DFT results

## TiNiCdTe4, sheet
LDA results
remark: doubtful
max. atomic spin moment ms: 0.003 μ_B

## SnMg2Se3 (space group Immm), bismuth substitutional on tin, 1 out of 5
GGA-PBEsol results
ΔE_sub: 1.20 eV

## GaP, (110) film, thickness ≈ 10 Å, Sb substituted for the outermost P
GGA-PBE results
remark: doubtful
work function φ: 3.91 eV

## TiHfN (010) surface (space group Cmmm), film thickness 3.7 Å
GGA-PBEsol results
average nearest-neighbor distance: 2.085 Å
film thickness t from the outermost nuclear positions: 2.849 Å
shortest interatomic distance: 2.056 Å